Within r2SCAN + spin-orbit coupling, orthorhombic Cd4OS3 (Pmn21) is found to have a spin splitting of the valence band of 0.00 meV and a conduction-band spin splitting of 0.00 meV.

hexagonal Mn2InC (P63/mmc) was studied in r²SCAN, where its Bader partial charge averaged over Mn sites equals 0.82 e, its Bader partial charge averaged over In sites equals -0.23 e and its Bader partial charge averaged over C sites equals -1.41 e.

tetragonal Ba2AtBrF2 (P4mm) was studied in r2SCAN+rVV10, where its F 2p orbital occupancy per atom equals 5.8 and its F 2p-band center vs. VBM (occupied states) equals -3.79 eV.

Within r2SCAN+rVV10, monoclinic AsP3 (Cm) is found to have an effective mass of holes normal to the (100) plane of 0.19 m₀, a m_h* along c of 2.8 m₀ and a m*_h,b of 2.9 m₀.

Within r²SCAN, Fe8Co2Ni (C2/m) is found to have an incompressibility of 189 GPa.

orthorhombic CaMg5In2 (Immm) was studied in r²SCAN, where its ratio of absorption cross-section to particle volume for a small sphere suspended in water at wavelengths of 400 to 700 nm equals 10 μm²/μm³ and its ratio of absorption cross-section to particle volume for a small sphere suspended in water at wavelengths of 700 to 1350 nm equals 3.1 μm²/μm³.

Within r2SCAN + spin-orbit coupling, monoclinic TlPbBiS3 (P21/m) is found to have a spin splitting of the valence band of 0.00 meV, a spin-splitting coefficient α_VB of 0.00 eV Å, a conduction-band spin splitting of 0.00 meV and a spin-splitting coefficient α for conduction electrons of 0.00 eV Å.

Ti2VGa (P4/mmm) was studied in r²SCAN, where its calculated VBM–CBM gap equals 0.0 eV.